Calculated properties

formula & space group & case & functional & result \\
\hline
(100) HfGeO4 surface & #65 & 13.2 Å slab & MACE-MPA-0+D3(BJ) (machine-learned potential) & surface energy per unit area 1.0 J m⁻² \\
Nb2MoSi6 & C222 & - & DFT-PBEsol & DOS within ~0.2 eV of EF 0.340 states/eV per atom \\